First-principles data

| Formula | Space group | Case | Theory | Remark | Result |
|---|---|---|---|---|---|
| TaSi4C5 | P3m1 | - | LDA | - | density of electronic states g(E) within roughly 0.2 eV on either side of the Fermi level 0.291 states/eV per atom |
| tetragonal SbGa$_2$AlN$_4$ | #111 | - | LAK | - | density of electronic states g(E) within roughly 0.2 eV on either side of the Fermi level 0.179 states/eV per atom |
| TaW2Co2 | I4/mmm | - | EAM (force field) | - | elastic stiffness coefficient c$_{44}$ 97.34 GPa |
| tetragonal Sr$_2$RuTaO$_6$ | #123 | -0.8% (001) biaxial strain | r²SCAN | - | unit-cell edge length a 3.972 Å; c-axis length 8.009 Å; mass density 7.271 g/cm3; average distance from each atom to its closest neighbor 2.111 Å; shortest bond length from Sr to its first coordination sphere 2.663 Å; first-shell Sr bond distance (max.) 2.986 Å |
| trigonal InAlN$_2$ | #156 | - | PBEsol | - | bulk elastic modulus 162 GPa |
| tetragonal Re$_2$Zn | #139 | - | RPBE | - | density of electronic states g(E) within roughly 0.2 eV on either side of the Fermi level 0.377 states/eV per atom; Fermi velocity averaged over the Fermi surface 5.208 10⁵ m/s |
| trigonal Ga$_3$PAs$_2$ | #156 | - | MACE-MPA-0 (machine-learned potential) | without LO-TO splitting | highest Γ-point phonon frequency 343 cm-1 |
| BaSr2Ru3O9 | Cmmm | -4.5% biaxial strain in the (100) plane | PBE | - | first-shell Sr bond distance (max.) 2.937 Å; out-of-plane strain normal to (100) 4.153 % |